Computed values

PET-MAD, anharmonic (SCPH), static frequency at 300 K, on a structure that the potential relaxed and DFT didn't gives Sc₃Ni₅Cu₇Cd₃ [P6₃mc] (temperature: 300) a static-limit frequency of the softest q = 0 optical phonon at 300 K from SCPH with a machine-learned force field of 17 cm^-1.
PET-OMAD, anharmonic (SCPH), static frequency at 300 K, on a structure that the potential relaxed and DFT didn't gives Cu₈In₆RhSnO₁₆ [R-3m] (temperature: 300) a static-limit frequency of the softest q = 0 optical phonon at 300 K from SCPH with a machine-learned force field of 33 cm^-1.